Computed values

Compound, System, Theory, Remark, Result
Si dangling bond back-bonded to three C atoms near the interface of SiO2 on the polar faces of 4H-SiC (model 2), "0.7 Å into the 4H-SiC from interface 1, the Si face, (0001), of 4H-SiC against SiO2, total charge 0, reaction: Si• + H2 → Si-H + H", r2SCAN + harmonic transition-state theory, one path at one site in one model; only H's modes are counted; no tunnelling; the same calculation in HSE06 missed its lab check, kH/kD for the forward reaction at 125 °C 4.7; kH/kD for the forward reaction at 400 °C 2.8
amorphous Si3N4 bearing 4.3 NH2 groups and 4.3 NH groups per square nanometer, "surface N atom (bonded to 2 H and Si, and to Al of the adsorbate; 0.9 Å below the adsorbate-free surface's top heavy atom) beside intact adsorbed AlMe2(OiPr), adsorbed at a surface density of 0.86 × 10¹⁴ per cm²", HSE06 ΔSCF on r2SCAN+rVV10 geometries, "its lab check passed, but had no case like this; one small patch, and a learned potential made the glass; the surface is metastable, as it has a lower form", binding energy Eb of the nitrogen 1s level with respect to the vacuum level of the surface without adsorbates (calibrated to one measured line) 403.46 eV; ΔBE(N 1s) vs. the substrate peak 2.39 eV
amorphous InGaZnO4 (cooled at 270 K/ps), "O atom (bonded to 3 In and 1 Ga; 2.78 Å from the defect) at an O vacancy holding two H (charge 0; as two H on metals; the missing O was bonded to 2 In and 1 Ga; nearest metals Ga at 1.8 Å, In at 2.3 Å, Zn at 2.8 Å, In at 2.9 Å and Zn at 3.5 Å)", HSE06 on r2SCAN geometries, such values missed their lab check; a learned potential made the glass; includes a lasting rearrangement of the glass, ¹⁷O C_Q 2.91 MHz
formation of surface-bound Al(Me-amd) and N(CH3)2 species from adsorbed Al(N(CH3)2)(Me-amd) on the Al/Co-terminated CoAl(110) facet, "Me-amd: N,N'-dimethylacetamidinate", rev-vdW-DF2, this method missed its lab check, transition-state energy relative to the adsorbed reactant 0.71 eV
AlClI2* → AlI2* + Cl* on the Al-terminated θ-CuAl2(001) surface, -, rev-vdW-DF2, this method puts whole depositions too far uphill, "energy change of the surface reaction, each species adsorbed on its own -0.01 eV"
electron-impact fragmentation of GaCl(OH2) gas into the anion GaCl⁻ and the cation H2O⁺, -, CCSD(T)//ωB97X-D3(BJ), not checked against measurements, thermochemical onset at 0 K 12.62 eV
a-InGaZnO (In:Ga:Zn = 1:1:4), "O atom (neighbours Ga at 1.84 Å (which has 3 O), Ga at 1.89 Å (4 O), In at 2.14 Å (2 O); 3.08 Å from the defect) at an O vacancy holding one H (charge -1; as H on metal; the missing O was bonded to 1 Ga and 2 Zn; nearest metals Ga at 1.9 Å, Zn at 2.0 Å, Zn at 2.5 Å, Zn at 3.5 Å and Zn at 3.6 Å)", r²SCAN, "not checked against measurements; a learned potential made the glass; metals trap two of the electrons, and in HSE06 such forms are almost never as stable as charge +1; includes a lasting rearrangement of the glass; without the cell's charged background, about 0.2 eV higher per unit of positive charge; with the core hole its sign may differ", "O 1s binding energy shift in the initial-state approximation, relative to the O mean in the pristine film 0.33 eV; initial-state oxygen 1s core-electron binding energy minus that of the same atom without the defect 0.44 eV"
splitting of Al(CH3)3Cl* into Al(CH3)2Cl* and CH3* on the Al3Ti(110) surface with aluminum as the outermost layer, -, r2SCAN+rVV10//rev-vdW-DF2, the same calculation in rev-vdW-DF2 missed its lab check, transition-state energy relative to the adsorbed reactant 0.34 eV
a-SiO2 with an OH site density of 4.1 sites/nm², "reaction O-H* + MoO2Cl2 → O-MoO2Cl* + HCl at a full inhibitor layer of butyltrihydroxysilane (bound by Si(nBu)(OH)3 + H* → SiC4H11O2* + H2O; 2.8 per nm²), less one molecule per cell,, 1.45 nm² slab cell, gas phase at 10 Pa", transition-state theory on r2SCAN+rVV10, not checked against measurements; one patch of a glass that a learned potential made; the slab has a lower form; with estimated vibrations, log10 k_des (k_des in s⁻¹) for the gaseous product at 400 °C 12.8; log10 of the reaction probability per impingement at T = 400 °C -0.9
"one Na atom on free-standing monolayer h-BN with a single B vacancy, at 6% biaxial tension", where it lands, r2SCAN+rVV10, this method missed its lab check, d⊥ from the sheet mid-plane 1.55 Å
a-HfO2 with an OH site density of 6.7 sites/nm², "reaction O-H* + Hf(MeCp)2Me(OMe) → O-Hf(MeCp)2Me* + MeOH (Hf(MeCp)2Me(OMe) = methoxo(methyl)bis(methylcyclopentadienyl)hafnium) at a full inhibitor layer of (dimethylamino)trimethylsilane (bound by SiMe3(NMe2) + H* → SiC3H9* + C2H7N; 2.5 per nm²), 1.19 nm² slab cell, gas phase at 10 Pa", transition-state theory on rev-vdW-DF2//r2SCAN+rVV10, "not checked against measurements; a surface atom is drawn up, over an unknown barrier; an unconfirmed saddle; one patch of a glass that a learned potential made; with estimated vibrations", "Arrhenius activation energy of the reaction from the adsorbed state at 250 °C 2.29 eV; log10[k(250 °C)/s⁻¹] for the adsorbed precursor state reacting -11.2; log10 kr (reverse reaction, kr in s⁻¹) at 250 °C 10.2; log10 of the reaction probability per impingement at T = 250 °C -24.6"
gas-phase silylation Ir(Me-amd)(CO)2 + SiH4 → Ir(SiH3)(CO)2 + HMe-amd, "HMe-amd: N,N'-dimethylacetamidine, Me-amd: N,N'-dimethylacetamidinate", r2SCAN-D4//ωB97X-D3(BJ), not checked against measurements, 298 K enthalpy of the transition structure for elementary step 2 of 2 on the singlet PES relative to infinitely separated reactants 37.8 kJ mol⁻¹